crystal, space group, method, result
AuBaGe2In, #107, r²SCAN, unscreened plasma energy of free electrons 5.41 eV; least unscreened plasma energy over polarisations 4.03 eV; lowest plasmon 11.20 eV; plasmonic quality −ε1/ε2 at 633 nm 0.11; sunlight absorbed by an opaque piece 38 %; daylight through a 10 nm film 33 %
Au2SnZn, #59, r²SCAN, unscreened plasma energy of free electrons 6.90 eV; least unscreened plasma energy over polarisations 6.19 eV; lowest plasmon 11.71 eV; plasmonic quality −ε1/ε2 at 633 nm 0.32; sunlight absorbed by an opaque piece 27 %; daylight through a 10 nm film 18 %
B6Nb2Ta, #191, r²SCAN, unscreened plasma energy of free electrons 8.49 eV; least unscreened plasma energy over polarisations 8.39 eV; lowest plasmon 23.46 eV; plasmonic quality −ε1/ε2 at 633 nm 0.74; sunlight absorbed by an opaque piece 24 %; daylight through a 10 nm film 23 %
Al3LuNi2, #191, r²SCAN, unscreened plasma energy of free electrons 4.27 eV; least unscreened plasma energy over polarisations 3.87 eV; lowest plasmon 16.06 eV; plasmonic quality −ε1/ε2 at 633 nm 0.07; sunlight absorbed by an opaque piece 39 %; daylight through a 10 nm film 32 %
Ba5MgZn4, #123, r²SCAN, unscreened plasma energy of free electrons 4.17 eV; least unscreened plasma energy over polarisations 3.81 eV; lowest plasmon 8.27 eV; plasmonic quality −ε1/ε2 at 633 nm 0.23; sunlight absorbed by an opaque piece 37 %; daylight through a 10 nm film 34 %
Al2Cr2MnMo, #99, r²SCAN, unscreened plasma energy of free electrons 2.43 eV; least unscreened plasma energy over polarisations 1.32 eV; lowest plasmon 19.00 eV; sunlight absorbed by an opaque piece 47 %; daylight through a 10 nm film 16 %; width of hyperbolic range 0.00 eV
Ga2Sc2Zn3, #12, r²SCAN, unscreened plasma energy of free electrons 4.44 eV; least unscreened plasma energy over polarisations 3.87 eV; lowest plasmon 14.04 eV; sunlight absorbed by an opaque piece 44 %; daylight through a 10 nm film 24 %; width of hyperbolic range 0.00 eV
ScPtGaGe, Cmc21, r²SCAN, unscreened plasma energy of free electrons 3.79 eV; least unscreened plasma energy over polarisations 3.52 eV; lowest plasmon 16.13 eV; sunlight absorbed by an opaque piece 45 %; daylight through a 10 nm film 22 %; width of hyperbolic range 0.00 eV
AsSc3Se2, #71, r²SCAN, unscreened plasma energy of free electrons 4.66 eV; least unscreened plasma energy over polarisations 3.87 eV; lowest plasmon 18.08 eV; sunlight absorbed by an opaque piece 54 %; daylight through a 10 nm film 68 %; width of hyperbolic range 0.00 eV
Ag5La4Sc, #123, r²SCAN, unscreened plasma energy of free electrons 4.38 eV; least unscreened plasma energy over polarisations 3.39 eV; lowest plasmon 10.76 eV; plasmonic quality −ε1/ε2 at 633 nm 0.37; sunlight absorbed by an opaque piece 40 %; daylight through a 10 nm film 36 %
Cu2F3, #44, r2SCAN+U, unscreened plasma energy of free electrons 1.82 eV; least unscreened plasma energy over polarisations 0.54 eV; lowest plasmon 1.71 eV; width of clear window above plasmon 1.11 eV; sunlight absorbed by an opaque piece 81 %; daylight through a 10 nm film 87 %
Al3PtSr, #62, r²SCAN, unscreened plasma energy of free electrons 3.58 eV; least unscreened plasma energy over polarisations 2.76 eV; lowest plasmon 14.01 eV; plasmonic quality −ε1/ε2 at 633 nm 0.08; sunlight absorbed by an opaque piece 43 %; daylight through a 10 nm film 29 %
LaPdAs, P-6m2, r²SCAN, unscreened plasma energy of free electrons 2.01 eV; least unscreened plasma energy over polarisations 1.66 eV; lowest plasmon 12.80 eV; sunlight absorbed by an opaque piece 56 %; daylight through a 10 nm film 27 %; width of hyperbolic range 0.00 eV
CoGa2La, #63, r²SCAN, unscreened plasma energy of free electrons 3.65 eV; lowest plasmon 13.76 eV; sunlight absorbed by an opaque piece 43 %; daylight through a 10 nm film 23 %; width of hyperbolic range 0.00 eV; mean interband ε2 from 800 to 2500 nm 36
Pt4Zr3, #148, r²SCAN, unscreened plasma energy of free electrons 2.68 eV; least unscreened plasma energy over polarisations 2.39 eV; lowest plasmon 13.99 eV; sunlight absorbed by an opaque piece 44 %; daylight through a 10 nm film 24 %; width of hyperbolic range 0.00 eV
ClHgIn, #139, r2SCAN+rVV10, unscreened plasma energy of free electrons 2.41 eV; least unscreened plasma energy over polarisations 0.91 eV; lowest plasmon 0.87 eV; width of clear window above plasmon 0.66 eV; sunlight absorbed by an opaque piece 63 %; daylight through a 10 nm film 34 %